Calculated properties

Ni<sub>2</sub>WCrBa<sub>2</sub>As<sub>4</sub> [#21], superlattice with 2/2 periodicity by DFT (PBEsol) => density of states within about 0.4 eV of the Fermi level 0.612 states/eV per atom, spin polarisation near the Fermi level 4.73 %, largest spin moment on one atom 2.314 μB
Hf<sub>6</sub>CN [#149] by DFT (LDA) => density of states within about 0.4 eV of the Fermi level 0.720 states/eV per atom
TaSi<sub>2</sub> (tantalum disilicide) [#139] by LAK => density of states within about 0.4 eV of the Fermi level 0.252 states/eV per atom
ScTaN2 [R3m] by vdW-DF3-opt1 => density of states within about 0.4 eV of the Fermi level 0.097 states/eV per atom
ordered Al<sub>0.5</sub>In<sub>0.5</sub>B<sub>2</sub> [#47], superlattice with 1/1 periodicity by DFT (r2SCAN) => density of states within about 0.4 eV of the Fermi level 0.146 states/eV per atom
Ba2AgAuIn [Pmmm], 1 + 1 superlattice by DFT (PBEsol) => density of states within about 0.4 eV of the Fermi level 0.611 states/eV per atom
GaAlPt<sub>2</sub>Mg<sub>2</sub> [#164], superlattice with 2/2 periodicity by HSE12 => density of states within about 0.4 eV of the Fermi level 0.247 states/eV per atom
TaTe<sub>2</sub> (tantalum(IV) telluride) [#187] by OFR2 => density of states within about 0.4 eV of the Fermi level 0.725 states/eV per atom
IrFeTi<sub>2</sub> [#225] by DFT (PBEsol) => density of states within about 0.4 eV of the Fermi level 0.682 states/eV per atom, spin polarisation near the Fermi level 44.11 %, largest spin moment on one atom 1.133 μB, magnetocrystalline anisotropy (positive for an easy axis) 0.000 meV/atom, magnetocrystalline anisotropy per volume (positive for an easy axis) 0.000 MJ/m³, orbital moment of the most magnetic element 0.007 μB
In<sub>3</sub>AuPt [#10], superlattice with 1/1 periodicity by hybrid DFT (HSE06) => density of states within about 0.4 eV of the Fermi level 0.239 states/eV per atom
CsCl-type CdNd by HISS (remark: doubtful: the run may have ended in a false, metastable or unconverged electronic or spin state) => density of states within about 0.4 eV of the Fermi level 1.327 states/eV per atom, spin polarisation near the Fermi level 49.99 %, largest spin moment on one atom 3.926 μB
Au<sub>2</sub>TiSc [#25], superlattice with 1/1 periodicity by AM05 => density of states within about 0.4 eV of the Fermi level 1.113 states/eV per atom, spin polarisation near the Fermi level 4.41 %, largest spin moment on one atom 0.160 μB